DFT results

The gallium–iron complex (Ga$_\text{Si}$–Fe$_\text{i}$) in diamond cubic Si (charge 0, spin 3/2, about C3v symmetry, nucleus: Si with 4 Si at 2.35 to 2.39 Å and 1 Fe at 2.79 Å, 2.79 Å from the atom with the most spin, mean of 3 alike) was studied in DD-PBE0 on HSE06 geometries (remark: the isotropic part lacks core polarization), where its isotropic ²⁹Si hyperfine coupling a equals -5.78 MHz and its axial ²⁹Si hyperfine coupling b (A∥ = a + 2b) equals 0.82 MHz.